Computed values

AgAlZr (11-20) surface (P-6m2), 11.2 Å film; DFT (PBEsol); surface energy σ 1.74 J m-2
Sc4RhPt2Zn (R-3m), (10-10) surface, 6.6 Å film; DFT (LDA); electron work function 3.14 eV
LaAl4 (Immm), Hf substituting for La, 1 in 5; hybrid DFT (HSE06); N(E) within ~0.4 eV of EF 0.432 states/eV per atom
Cr3Si-type Mo3Si, Pd_Si defect, 25% Pd; DFT (LDA); N(E) within ~0.4 eV of EF 0.527 states/eV per atom
Mg3CrPt12 (P4/mmm); PBEsol+DMFT; largest local d moment surviving at long times in the paramagnet 3.601 μB; largest instantaneous d-shell magnetic moment 3.833 μB
SSeTeZn3 (Imm2), Cl_Se defect, 1 in 5; hybrid DFT (HSE06); calculated largest Eg near the Fermi energy 1.937 eV; calculated E_gap (HOMO-LUMO) 0.000 eV
Ca2MnO4 (Pbam); hybrid DFT (HSE06); largest on-site spin moment 2.828 μB [measured: Ca2MnO4 (K2NiF4 type): ordered moment 2 μB (for Mn, neutron diffraction)]
InPS2Se2 (100) surface (C2), 14.7 Å film; PET-MAD-S 1.6 (machine-learned potential); surface energy σ 0.32 J m-2
YRhIn (P-62m), (10-10) surface, 6.4 Å film; DFT (LDA); electron work function 3.06 eV
MnTa2W (Pmma); MACE-MPA-0 (machine-learned potential); atomic volume 15.9 Å³ per atom
MgZr2As2 (P4/mbm); DFT (LDA); N(E) within ~0.4 eV of EF 0.572 states/eV per atom
Zr2Pt2Se7Te (P3m1), Sc substituting for Zr (site 1 of 2), 1 in 6; r2SCAN+D3(BJ); ΔE_sub -0.18 eV
LaNi2Zn5 (010) surface (Immm), 3.6 Å film; mBEEF; electron work function 3.74 eV
ZrFeNiSi2 (I-4m2), (100) surface, 5.6 Å film; DFT (r2SCAN) (remark: doubtful); surface energy σ 2.36 J m-2
Bi2S2Te (R3m); r2SCAN+D3(BJ); hole conductivity effective mass (directional harmonic mean) 0.662 mₑ
Ir6Nb7 (R-3m); PET-OMAD-S (machine-learned potential); atomic volume 16.2 Å³ per atom
AgPd3 (0001) surface (P63/mmc), 6.9 Å film; DFT (r2SCAN); electron work function 5.10 eV
Ta2TiSiC4 (P3m1), (11-20) surface, 8.2 Å film; PET-OMAD-S (machine-learned potential); surface energy σ 2.12 J m-2
Co2GaIr (F-43m), Mn_Co defect (next to 4 Co and 4 Ir), 6.25% Mn; DFT (PBEsol); unit-cell parameter a 5.813 angstrom; ⟨d⟩ from the doped site to its 8 NNs 2.535 angstrom; volumetric strain based on volume per atom 0.278 %
Re4ScU (P63mc); DFT (PBEsol); formation energy from the elements -0.02 eV atom⁻¹
PtSSe (C2/m), Te substituting for Se (site 1 of 2), 1 in 8; revPBE0; calculated largest Eg near the Fermi energy 1.099 eV; calculated E_gap (HOMO-LUMO) 1.099 eV
InPt2Ti2, thin (100)-oriented layer, about 7 Å thick (on the ordered crystal's own axes); hybrid DFT (HSE06); N(E) within ~0.2 eV of EF 0.579 states/eV per atom
BaZnGe (P63/mmc), (11-20) surface, 8.8 Å film; MS-B86bl; calculated minimum direct band gap 0.191 eV
As8GaIn7 (I-4m2); hybrid DFT (HSE06); calculated largest Eg near the Fermi energy 0.404 eV; calculated E_gap (HOMO-LUMO) 0.404 eV
FeGeTa (P63mc), Mo_Ta defect, 1 in 12; PBEsol+DMFT; largest local d moment surviving at long times in the paramagnet 0.746 μB; largest instantaneous d-shell magnetic moment 1.858 μB
HfNiSi (R-3m); MACE-MPA-0 (machine-learned potential); formation energy from the elements -0.54 eV atom⁻¹
Mg2Nb2O7 (P-1), neutral Mg_Nb defect (6-fold site), 44-atom cell; mBEEF (remark: doubtful); calculated largest Eg near the Fermi energy 2.431 eV
Cr5MoGe2 (P-4m2); OFR2 (remark: doubtful: it includes the strain energy of another functional's geometry); mixing energy relative to Cr3Ge and Mo3Ge in the Pm-3n structure 39.55 meV/atom
Ga2TeS, sheet; DFT (LDA) (remark: doubtful); electron affinity 4.23 eV
Ga2In2Mg7 (C2/m), Tl_In defect, 1 in 6; DFT (r2SCAN); N(E) within ~0.4 eV of EF 0.333 states/eV per atom
Br6CsMn2Rb (P-6m2); HISS (remark: not the ground state); hole conductivity effective mass (directional harmonic mean) 1.005 mₑ; max. Γ phonon freq. (computed cell) 229.0 cm⁻¹; largest on-site spin moment 4.688 μB; mixing energy relative to CsMnBr3 and RbMnBr3 in the P63/mmc structure 0.723 meV/atom
Hf2TiGe2 (P4/mbm), (101) surface, 9.8 Å film; HISS; N(E) within ~0.2 eV of EF 0.551 states/eV per atom